We ran RPBE//rev-vdW-DF2 on atomic Al adsorbed on Al-terminated θ-CuAl2(001) precovered with 2.7 dmap per nm² (1.83 nm² cell, dmap: 1-dimethylamino-2-propoxide) (remark: the same calculation in rev-vdW-DF2 missed its lab check on clean surfaces; the surface itself rearranges; the search may have missed a lower arrangement of the layer) and found that its formation energy referenced to solid Al is 0.30 eV.